Computed values

## α-Al2O3 (space group R-3c), N at the O position neighboring an O vacancy defect, charge 0, spin 1/2, about C1 symmetry, nucleus: Al with 5 O at 1.85 to 1.94 Å, with the most spin
PBEsol on HSE06 geometries results
remark: the isotropic part lacks core polarization
²⁷Al Fermi contact coupling A_iso: 222 MHz
b(²⁷Al) = (A_∥ − A_iso)/2: 15.8 MHz